crystal, system, method, remark, result
bare W(110), "reaction Mo(CO)6 → Mo(CO)5* + CO* at a full inhibitor layer of (dimethylamino)dimethyl(octyl)silane (bound by SiMe2(nOct)(NMe2) → SiC11H26N* + CH3*; 1.3 per nm²), less one molecule per cell,, 1.48 nm² cell", r²SCAN+rVV10, not checked against measurements, ΔE_rxn (separated reactants → adsorbed products) -5.59 eV
"OH-terminated wz-CoO(0001), 5.7 bridge-bonded OH per nm², a model for cobalt's native oxide", "reaction C6H11O* + H* → C6H12O at a full inhibitor layer of 3-hexyne (bound by hexyne + H* → C6H11*; 2.8 per nm²), in-plane cell area 1.40 nm²", r²SCAN+rVV10, this method missed its lab check on layers' densities and losses, "ΔE_rxn to the adsorbed products 1.53 eV; overall reaction energy to the desorbed, non-interacting products 2.51 eV; by-product desorption energy 0.98 eV"
pristine Cu(111), "reaction HfCp2Me2 → Hf(C5H5)2Me* + Me* (HfCp2Me2 = bis(cyclopentadienyl)dimethylhafnium) at a full inhibitor layer of 3-hexyne (bound by hexyne → C6H9* + ½ H2; 2.7 per nm²), in-plane cell area 1.48 nm²", r²SCAN+rVV10, "not checked against measurements; a product has no bond to the surface, and might desorb; the inhibitors move aside, over an unknown barrier", ΔE_rxn (separated reactants → adsorbed products) 0.82 eV
"hydroxylated wurtzite ZnO(0001), with 5.6 bridging OH per nm²", "reaction [C4H9S]* + MoO2Cl2 → Cl* + [C4H9S]MoO2Cl at a full inhibitor layer of butanethiol (bound by BuSH + OH* → C4H9S* + H2O; 5.5 per nm²), less one molecule per cell,, 1.44 nm² cell", optB88-vdW//r²SCAN+rVV10, not checked against measurements; in the adsorbed product the ligand only bridges to the surface; other bonds change too; the polar slab has an unscreened field, ΔE_rxn (separated reactants → adsorbed products) -0.65 eV